1. La-substituted Pbca ZrO2 (6.25% of cation sites) carrying both compensating (1.56%) and uncompensated (1.56%) vacancies on the O sublattice, 0 GPa, Zr30La2O62 quasirandom supercell, single configuration: HSE06 on r2SCAN+rVV10 geometries (remark: not checked against measurements) relative energy (polar Pca2_1 phase = 0) -2.1 meV per formula unit
2. one B atom on free-standing pristine hexagonal bilayer SiO2: rev-vdW-DF2 on r2SCAN+rVV10 geometries (remark: barely checked against measurements) E(host) + E(free atom) − E(host + atom) at the lowest-energy site 0.36 eV
3. hydroxylated α-quartz SiO2(0001) with 9.7 geminal silanols per nm², etch step (*O)2Si(OH)2 + HF(g) + H2O(g) → (*O)SiF(OH)2 + *OH + H2O(g) (HF breaking the Si-O back bond, with H2O as the proton's relay), surface unit cell of 1.44 nm²: HSE06-D3(BJ)//r2SCAN+rVV10 (remark: not checked against measurements; a better way to the gas may need less) E_des of the gaseous product 0.61 eV
4. the reaction MoHCp(CO)3* + O* → MoH(CO)3* + cyclo[CH(O)CHCHCHCH]* on Mo(110): optB88-vdW//rev-vdW-DF2 (remark: the same calculation in rev-vdW-DF2 missed its lab check; only an estimate, as no saddle converged) E_a relative to separately adsorbed reactants 3.14 eV
5. bare (010) surface of NiSi (space group Pnma, b < a and b < c), surface Si atom (bonded to 4 Ni and Si, and to S of the adsorbate; level with the adsorbate-free surface's top heavy atom) beside intact adsorbed COS, at a coverage of 0.89/nm²: RPBE ΔSCF on r2SCAN+rVV10 geometries (remark: its lab check passed, but had no case like this; the thin slab distorts; the surface is metastable, as it has a lower form) binding energy E_b of the silicon 2p3/2 level with respect to the Fermi energy after calibration to one experimental line 99.60 eV, E_B(Si 2p3/2) − E_B(substrate Si 2p3/2) -0.08 eV
6. dissociative electron attachment to gas-phase GaClBr yielding GaCl⁻ + Br: PBE0-D3(BJ)//ωB97X-D3(BJ) (remark: not checked against measurements) thermodynamic threshold energy at 0 K 1.34 eV
7. reaction 3 Rh(Me-amd)(CO)2(g) + 8 SiH3Cl(g) → Rh3Si4(s) + 3 CH3NCCH2(g) + 4 SiCl2(g) + 3 HCN(g) + 6 CO(g) + 33/2 H2(g), Me-amd: N,N'-dimethylacetamidinate: r2SCAN+rVV10//rev-vdW-DF2 (remark: this method missed its lab check, putting depositions too far uphill) electronic contribution to the reaction energy 15.90 eV, ΔG at 200 °C with each gas at 1 bar 0.18 eV, ΔG at 300 °C with each gas at 1 bar -2.61 eV, ΔG at 400 °C with each gas at 1 bar -5.42 eV
8. O on N's site in free-standing monolayer h-BN: r2SCAN+rVV10 (remark: a lower bound, as the guest's own compounds aren't counted; not checked against measurements) neutral-state formation energy, B-rich, relative to O2 gas for O -1.30 eV, neutral-state formation energy, N-rich, relative to O2 gas for O 1.39 eV
9. gaseous Ni(C2H4)(CO), name: carbonyl(ethylene)nickel: PBE0-D3(BJ)//ωB97X-D3(BJ) (remark: not checked against measurements) vertical electron affinity (VEA) 0.32 eV
10. gas-phase dissociative ionization e⁻ + InMeI2 → InMeI⁺ + I + 2 e⁻: ωB97M-V//ωB97X-D3(BJ) (remark: not checked against measurements) thermodynamic threshold energy at 0 K 9.44 eV
11. the reaction TiF* + H* → Ti* + HF* on Al-terminated Al3Ti(110): RPBE//rev-vdW-DF2 (remark: a lower minimum lies just before the saddle) E_a relative to separately adsorbed reactants 2.21 eV
12. a-InGaZnO4 cooled at a rate of 270 × 10¹² K/s, Zn atom (bonded to 4 O at 1.89 to 2.11 Å) (the highest in coupling of 3 such), defect-free, melt-quenched sample 8: LAK on r2SCAN geometries (remark: such values missed their lab check; a learned potential made the glass) C_Q (e²qQ/h) of ⁶⁷Zn 33.0 MHz
13. polar orthorhombic (Pca21) ZrO2 with Y on 3.12% of the cation sites and V on 3.12% of the cation sites, stress-free, one quasi-random Zr30YVO64 cell: r2SCAN+rVV10 volume per cation site 34.08 Å³, mean polar off-site displacement of the anion sublattice from fluorite 0.263 Å
14. SiCl2SiCl3 adsorbed on the Si-terminated CoSi2(111) surface pre-covered by 2.7 Co nm⁻², 1.12 nm² surface supercell: optB88-vdW//rev-vdW-DF2 (remark: the same calculation in rev-vdW-DF2 missed its lab check on clean surfaces; an adsorbate has partly split) E_f [HCl(g)/SiH4(g)/H2(g) reference] -6.55 eV, adsorption energy penalty vs. the clean surface (positive = weaker binding) -1.16 eV
15. I⁻ production by DEA to gas-phase SeI3 with SeI2 as the neutral fragment: B2GP-PLYP-D3(BJ)//ωB97X-D3(BJ) (remark: not checked against measurements) thermodynamic threshold energy at 0 K -2.52 eV
16. C in Fd-3m, cubic, lithium at an interstitial site (Li_{i}), q = +1, defect density 1×10²⁰ cm⁻³, RTA at 300 K, without phonon-carrier scattering: r2SCAN + T-matrix and Boltzmann transport (remark: this method missed its lab check on dopants that give free carriers) vibrational frequency below which modes carry 50% of the phonon heat flux 9.3 THz, phonon mean free path ℓ at which the normalised accumulated κ is 50% 870 nm
17. bare monoclinic ZrO2(-111), Si atom (in C3H9Si; bonded to 3 C, and to O of the surface) of reacted SiMe3Cl (split into C3H9Si (on O) and Cl (on Zr)), coverage 0.75 per nm²: r2SCAN ΔSCF on r2SCAN+rVV10 geometries (remark: not checked against measurements; other products may be lower) Si 2p3/2 core-electron binding energy shift (ΔCEBE) from the Si site with 3 C and one Cl as bonded neighbours in an isolated SiMe3Cl molecule -1.04 eV, initial-state part of the Si 2p3/2 shift (relative to Si bonded to 3 C and Cl in gaseous SiMe3Cl) -0.03 eV, final-state (screening) part of the Si 2p3/2 shift (relative to Si bonded to 3 C and Cl in gaseous SiMe3Cl) -1.01 eV
18. A15 Mo3Si in Pm-3n, cubic: HSE06 hybrid DFT (remark: not checked against measurements) ballistic-limit conductance per cross-sectional area, current crossing the (001) plane 0.808 ×10¹⁵ S/m², ballistic-limit conductance per cross-sectional area, current crossing the (110) plane 0.765 ×10¹⁵ S/m², ballistic-limit conductance per cross-sectional area, current crossing the (111) plane 0.764 ×10¹⁵ S/m², ballistic conductance per area, mean over all planes 0.779 ×10¹⁵ S/m²
19. rhombohedral Sb2Te3, zinc at an interstitial site (Zn_{i}): DD-RSH-CAM closest zinc–tellurium distance, charge state +2 2.60 Å
20. α-AlF3(01-12) at its fivefold site, reaction Al* + 3 F* + 2 Zn(C2H5)2(g) → Al vacancy + AlF(C2H5)2(g) + 2 ZnF(C2H5)(g) at a top Al atom (originally bonded to 5 F), 1.92 nm² cell: rev-vdW-DF2//r2SCAN+rVV10 (remark: r2SCAN+rVV10 missed its lab check on which materials etch) energy of the overall reaction per atom removed 6.04 eV
21. Ta3N5 in Cmcm, orthorhombic, copper at an interstitial site (Cu_{i}): DD-RSH-CAM (remark: a lower state may be missing; a further charge may be stable; this method missed its lab check) highest stable charge state 2 e, lowest charge state that is stable 0.00 e
22. otherwise uncovered (10-10) surface of GaN, reaction Cl* + H* → HCl(g) (recombinative desorption) at two bonded surface atoms (Ga-Cl and N-H), surface cell area 1.32 nm²: rev-vdW-DF2//r2SCAN+rVV10 (remark: not checked against measurements) energy of reaction to the separated products 2.89 eV
23. gaseous TiCl3(OCH2CF3)⁻, doublet, anion of: trichloro(2,2,2-trifluoroethoxo)titanium: ωB97X-D3(BJ) shortest Ti–Cl bond length (central atom to ligand) 2.294 Å, longest Ti(center)–Cl(ligand) distance 2.310 Å, distance between Ti and O 1.850 Å, θ_min(Cl–Ti–Cl) 109 deg, ∠(Cl–Ti–Cl)_max 111 deg, smallest angle subtended at titanium by its chlorine and oxygen neighbours 102 deg
24. amorphous Al2O3 with 7.2 OH/nm², reaction PH3 → PH2* + H* (with the H going to the surface's O), lateral cell area 1.11 nm², under 10 Pa of gas: transition-state theory on ωB97M-V//r2SCAN+rVV10 (remark: r2SCAN+rVV10 missed its lab check on sticking probabilities; one patch of a glass that a learned potential made; other bonds change too; the slab has a lower form) base-10 logarithm of the reverse rate coefficient in s⁻¹ at 250 °C 5.1
25. AlSc in Pm-3m, cubic, one F atom captured by the Al monovacancy, F coordinated by 1 Al and 4 Sc: r2SCAN meta-GGA partial charge on fluorine from Bader analysis -0.98 e, F Bader volume 11.7 Å³
26. aqueous cleavage of the Si-O bond of SiF2-O in the ring SiF2O(SiH2O)3 (a cluster model of SiO2) by water (helped by H3PO4), explicit solvation by 3 further H2O, 1 mol dm⁻³ etchant, by an associative mechanism: PBE0-D3(BJ)/SMD//B3LYP-D4 (remark: this method missed its lab check; the change with temperature is unreliable) log10 k (Eyring, per bond, k in s⁻¹, 80 °C, 1 M etchant) 3.4, log10 k (Eyring, per bond, k in s⁻¹, 160 °C, 1 M etchant) 3.2
27. Cu(111) (clean surface), reaction iPrOH → OiPr* + H* (by O-H scission; iPrOH = isopropanol), lateral cell area 0.88 nm², under 10 Pa of gas: transition-state theory on optB88-vdW//r2SCAN+rVV10 (remark: r2SCAN+rVV10 missed its lab check on sticking probabilities) Arrhenius activation energy of the reaction from the adsorbed state at 250 °C 0.97 eV, log10(k/s⁻¹) from the adsorbed state at 250 °C 3.5, base-10 logarithm of the reverse rate coefficient in s⁻¹ at 250 °C 3.6, lg of the reactive collision probability at the surface at 250 °C -7.8
28. amorphous InGaZnO_x (In/Ga/Zn molar ratio 1/4/1), O atom (neighbours Ga at 1.87 Å (which has 3 O), Zn at 2.14 Å (5 O), In at 2.21 Å (5 O), In at 2.32 Å (5 O); 2.86 Å from the defect) at an O vacancy (charge +1; the missing O was bonded to 2 Ga and 1 Zn; nearest metals Ga at 1.8 Å, Ga at 1.9 Å, Zn at 2.2 Å, Zn at 3.6 Å and Zn at 3.7 Å): r2SCAN meta-GGA (remark: a learned potential made the glass; this form is never the stable one in HSE06) integrated s spin density within the atom's PAW sphere 0.004 electrons, p contribution to the atom's net spin in its projector augmented-wave (PAW) sphere 0.053 electrons
29. gas-phase reaction Rh(iPr-amd)(C2H4)2 → Rh(iPr-amd)(C2H4) + C2H4, iPr-amd: N,N'-diisopropylacetamidinato: ωB97M(2)//PBE0-D3(BJ) (remark: not checked against measurements) bond dissociation enthalpy, ΔH_298 162.9 kJ/mol
30. SiH3OC(CH3)(CHC(CH3)(O)) adsorbed on Si-terminated PtSi(011) (axes b < a < c): detailed balance with unit sticking on rev-vdW-DF2 (remark: this method missed its lab check on binding energies; a lower, chelated state may have been missed) log10(k_des/s⁻¹) at 200 °C -7.3, log10(k_des/s⁻¹) at 300 °C -2.7, log10(k_des/s⁻¹) at 400 °C 0.5
31. vacant O site near the boundary between non-crystalline HfO2 and non-crystalline In3GaZn2O8, layer: amorphous In3GaZn2O8, distance from interface 2: 5.5 Å, bonded atoms: 1 Ga + 1 In + 1 Zn: HSE06 hybrid DFT (remark: one site in one model; a metastable level; the glass itself may hold the carrier; this method missed its lab check; includes rebonding) vertical transition level relative to the a-In3GaZn2O8 valence band maximum, q = +1 → 0 3.09 eV, Franck-Condon shift in the final state of the +1 → 0 charge transition 0.86 eV, vertical transition level relative to the a-In3GaZn2O8 valence band maximum, q = 0 → +1 1.00 eV, Franck-Condon shift in the final state of the 0 → +1 charge transition 1.23 eV, configuration coordinate displacement ΔQ for the +1/0 transition 10.8 amu^½ Å
32. the gas-phase dissociative ionization e⁻ + SiCl2(AsH3) → SiCl(AsH3) + Cl⁺ + 2 e⁻: CCSD(T)//ωB97X-D3(BJ) (remark: not checked against measurements) thermodynamic threshold energy at 0 K 17.07 eV